Compound  Space group  System  Method  Remark  Mean atomic volume [A^3/atom]
NbW2Ta  P2/m  -1.6% biaxial strain in the (001) plane  PET-OMat-S (machine-learned potential)  -  16.9
rhombohedral Fe2 O1 Se1  R-3m  -  revPBE  not the ground state  14.0